Compound, Case, Theory, Remark, min. Sn-O bond distance [angstrom], Longest Sn–O bond length [angstrom], Surface–adsorbate Sn–Cl bond length [angstrom]
clean rutile SnO2(110) surface, "surface Sn atom (bonded to 5 O, and to Cl of the adsorbate; 1.5 Å below the adsorbate-free surface's top heavy atom; one of 2 alike) beside the adsorbed product of the step HfCl4 → HfCl3* + Cl*, at a coverage of 0.78/nm²", r2SCAN+rVV10, the product may have lower forms, 2.03, 2.12, 2.56